Computed values

According to r2SCAN, the PdSn₃–6H-SiC(0001̄) interface has an interfacial energy of 1.65 J/m^2.
At the r2SCAN+rVV10 with HSE06 band edges level, the trigonal HfS₂(0001)/triclinic In₄Sn₃O₁₂(011̄) heterojunction shows a VBO (HfS₂ − In₄Sn₃O₁₂) of 0.92 eV and a CBO (HfS₂ − In₄Sn₃O₁₂) of -0.02 eV.
According to r2SCAN with hybrid band edges, the interface between amorphous Ta₀.₆Hf₀.₄O₂.₃ and 1L WS₂ (remark: a learned potential made the glass; this method failed its lab check) has a conduction band offset (Ta₀.₆Hf₀.₄O₂.₃ relative to WS₂) of 1.111 eV and a valence band offset (barrier for holes) of 2.431 eV.
At the r2SCAN+rVV10 level, the Ti-terminated CaTiO₃(010)–Zn(0001) interface (remark: this method failed a lab check: a work of adhesion's change between two substrates) shows a work of separation W_sep of 0.72 J/m^2 and a work of adhesion (capped at twice the metal surface energy) of 0.72 J/m^2.
At the r2SCAN+rVV10 with HSE06 band edges level, rhombohedral Bi₄Se₃(0001) on top of trigonal CaMg₂N₂(0001) (remark: this method failed a lab check: a barrier's change between two metals on one substrate) shows a Schottky barrier Φn of 2.83 eV and a Schottky barrier Φp of 0.47 eV.
At the r2SCAN with HSE06 band edges level, a Mo₃Pb gate on amorphous Al₂O₃ (remark: a learned potential made the glass; doubtful) shows a Schottky barrier Φp of 4.282 eV.
At the r2SCAN+rVV10 level, hexagonal NdGa₂(101̄1) with a tetragonal HfH₂(101) overlayer shows a work of separation W_sep of 1.99 J/m^2, a minimum interfacial distance of 2.34 Å and a ΔΦ (HfH₂ relative to NdGa₂) of -0.22 eV.
According to r2SCAN+rVV10, orthorhombic Sb₂Se₃(100) with a cubic Co₂MnSi(110) overlayer has a minimum interfacial distance of 2.35 Å and a potential step due to the interface dipole of 0.27 eV.